When CN$_{5}$Ti$_{6}$ in C2/m is calculated with r²SCAN, the bulk elastic modulus is 288 GPa.

We ran r²SCAN on OZr in Pm$\bar{3}$m and found that its calculated band gap E$_{g}$ is 0.00 eV.

When BiH$_{2}$LiO$_{4}$ in P2$_{1}$/c is calculated with r2SCAN+rVV10, the bulk elastic modulus is 70 GPa.

When Na$_{\mathrm{i}}$ in hafnon (HfO$_{4}$Si) is calculated with r2SCAN, against HSE06's band edges, the donor ionisation energy (E$_{C}$ − E$_{D}$) is 0.92 eV and the depth of the defect's deepest level from the nearer band edge is 0.92 eV.